formula & symmetry & theory & calculated E$_{g}$ [eV] & lab value \\
\hline
tetragonal LiIn$_{4}$Al$_{3}$As$_{6}$Te$_{2}$ & P$\bar{4}$m2, no. 115 & HSE06 & 1.5 & - \\
orthorhombic Ta$_{3}$O$_{7}$Br & Cmcm, no. 63 & DD-r2SCANH with spin-orbit coupling & 3.5 & - \\
orthorhombic GeO$_{2}$ & Pbcn, no. 60 & HSE06 & 4.0 & GeO2 (rutile, P42/mnm): band gap = 4.68 eV \\
tetragonal Pb$_{2}$ZrTiO$_{6}$ & P4mm, no. 99 & HSE06 & 3.5 & - \\